Calculated properties

Compound	Space group	System	measured	Method	Remark	Result
TiNbWRu	Pmmm	-	-	DFT-HSE06	-	average DOS within approximately ±0.4 eV of the Fermi level 0.493 states/eV per atom
Ni2PtSi3	R3m	-	-	DFT-r2SCAN	-	a-axis length 3.706 Å; length of lattice vector c 20.54 Å; density ρ 8.090 g/cm³; average distance from each atom to its closest neighbor 2.319 Å; shortest nearest-neighbor distance 2.236 Å
Ni3Fr2S4	Fmmm	neutral Ni vacancy (VNi) (site 1 of 2), supercell of 36 atoms	-	r2SCAN+rVV10	-	cell spin magnetic moment 2 Bohr magnetons; maximum site-projected spin moment 0.218 Bohr magnetons
rhombohedral Ni3C	-	-	Ni3C (hexagonal, R-3c): formation enthalpy = 36 kJ/mol (298 K)	DFT-HSE06	-	heat of formation 0.12 eV atom⁻¹
Y3Se	C2/m	-	-	DFT-r2SCAN	-	mean atomic volume 30.0 Å3/atom
VCrPd6	P4/mmm	neutral Cr vacancy, 32-atom cell	-	DFT-PBEsol	-	mean outward relaxation of the nearest neighbours around the defect 0.004 Å; largest displacement of a host atom 0.038 Å
Sc2MgB6 (10-10)	P6/mmm	18.6-Å-thick slab	-	HSEsol	doubtful: it includes the strain energy of another functional's geometry	surface formation energy 3.31 J/m^2
LiMnPO4	Cmcm	-	LiMnPO4 (olivine, Pnma): ordered moment = 5.2 μB (for Mn, neutron diffraction)	DFT-r2SCAN	not the ground state	maximum site-projected spin moment 4.571 Bohr magnetons